Computed values

Pt3Ge (P63/mmc) | r2SCAN meta-GGA | V/N: 15.2 Å3/atom
Sr2Ca2AsBiO (I4mm, no. 107) | DFT (PBEsol) | E_form: -1.69 eV/atom
GaAgSe2 (P3m1, no. 156) | SCAN (remark: doubtful: it includes the strain energy of another functional's geometry) | E_form: -0.32 eV/atom; vs measured: GaAgSe2 (I-42d): formation enthalpy -239.4 kJ/mol (298 K, EMF)
Ga2ZnCu (Cmcm, no. 63) | r2SCAN meta-GGA | V/N: 15.3 Å3/atom
Ti3ScN4 (P6_3/mmc, no. 194) | MACE-MPA-0 (machine-learned potential) | incompressibility: 240 GPa
ZnHF (Pmn2_1, no. 31) | GW (G₀W₀@PBE) | calculated VBM–CBM gap: 3.62 eV
NiB4 (R-3m), -0.8% biaxial strain in the (0001) plane | HSE06 hybrid DFT | calculated VBM–CBM gap: 0.00 eV
MgHg3S4 (R3m) | HSE06 hybrid DFT | calculated min. direct gap: 0.941 eV
Mg3HgS3Te (P3m1, no. 156) | TASK | orientationally averaged effective hole mass (harmonic average): 0.549 m₀
PbZrMg2O6 (R3, no. 146), +2% biaxial strain in the (0001) plane | r2SCAN meta-GGA | calculated VBM–CBM gap: 2.60 eV
NiPt2Ti2ZrGe3 (P1, no. 1), P1 order with 56% unlike pairs | DFT (PBEsol) | V/N: 17.1 Å3/atom
W4S4Te3Se (Cm, no. 8), -1.6% uniaxial strain along [010] | r2SCAN+D3(BJ) | energy relative to the unstrained structure: 3.503 meV atom⁻¹ | uniaxial stress (tension positive): -3.364 GPa
LuMg2SbO6 (R3, no. 146), on the lattice of Mg2ScSbO6 | SevenNet-0 (machine-learned potential) | c44: 87.01 GPa | ν (Hill average): 0.302 | isotropic aggregate V_P: 6.561 km/s | shear sound speed (polycrystalline): 3.496 km/s | Θ_D (elastic): 517.2 K
Ac2SeH4 (R-3m, no. 166) | SevenNet-0 (machine-learned potential) | Voigt–Reuss–Hill shear modulus: 22.69 GPa | isotropic Young's modulus in the Voigt–Reuss–Hill (VRH) scheme: 61.95 GPa | c11: 122.2 GPa | c12: 61.41 GPa | c13: 47.13 GPa | c33: 133.9 GPa
C12H14Cl2N2O8 (P-1), at 4.5 GPa | HSE06+D3 | mass density: 2.005 g/cm³ | mean distance to the closest neighbouring atom: 1.183 Å | shortest H nearest-neighbour distance: 1.075 Å | distance from hydrogen to the furthest atom in its first coordination sphere: 1.085 Å | volume change: -16.79 %
Al4Ti (I4/m, no. 87) | HSE06 hybrid DFT | V/N: 16.0 Å3/atom
AlGa3As4 (Cm, no. 8) | DFT (PBEsol) | electron effective mass: 0.05 m₀
Pd4RuTa (F-43m, no. 216) | DFT (PBEsol) | V/N: 15.2 Å3/atom
C8H6S2 (P2_1/c, no. 14), +1.2% shear strain between [001] and [010] | HSE06+D3(BJ) | calculated min. direct gap: 3.511 eV | energy relative to the unstrained structure: 0.039 meV atom⁻¹ | shear stress τ: 0.073 GPa
Rb2TeCl4Br2 (I4/mmm), -0.8% uniaxial strain along [110] | HSE06 hybrid DFT | V/N: 33.4 Å3/atom
FeAu7 (I4/mmm) | BEEF-vdW | calculated VBM–CBM gap: 0.00 eV
C2H6Hg (P2_1/c, no. 14), +3.38% shear strain between [001] and [010] | r2SCAN+D3(BJ)-ATM | electron effective mass: 0.78 m₀
Ga2O3 (Cmcm, no. 63), on the lattice of Al2O3 | r2SCAN meta-GGA | calculated min. direct gap: 3.692 eV; vs measured: unstrained Ga2O3 (β, C2/m): smallest direct gap 4.9 eV (ARPES)
Ru2ScZr2Mg (P4/mmm, no. 123) | r2SCAN meta-GGA | electronic density of states near the Fermi level (within about 0.4 eV): 0.526 states/eV per atom | configurational energy (I4mm ordering taken as zero): 8.947 meV atom⁻¹